{"formula": "BN (boron nitride)", "sg": "P6̄m2, #187", "case": "(0001) plane strained biaxially by -0.8%", "xc": "GFN1-xTB (tight binding)", "total energy per atom referenced to zero strain [meV atom⁻¹]": 4.068, "average in-plane stress (σxx + σyy)/2 (tensile > 0) [GPa]": -8.976}
{"formula": "L21 CrCo₂Al", "case": "(111) plane strained biaxially by +1%", "xc": "PBEsol", "net magnetic moment μ [μB/atom]": 0.75, "measured": "unstrained CrCo2Al (Fm-3m): saturation moment per atom 0.325 μB (low temperature compared to Tc, SQUID magnetometry)"}